DFT results

amorphous gallium zinc oxide with an atomic Ga:Zn ratio of 2:1, O atom (bonded to 2 Ga and 1 Zn; 2.55 Å from the defect) at an O vacancy holding two H (charge 0; as two H on metals; the missing O was bonded to 2 Ga and 1 Zn; nearest metals Ga at 2.0 Å, Zn at 2.0 Å, Ga at 2.3 Å, Ga at 3.2 Å and Ga at 3.2 Å)
functional: r²SCAN
remark: not checked against measurements; a learned potential made the glass; with the core hole its sign may differ
initial-state O 1s binding-energy shift (relative to its element's mean in the defect-free film): 0.09 eV
initial-state O 1s binding-energy shift (relative to the same atom without the defect): 0.41 eV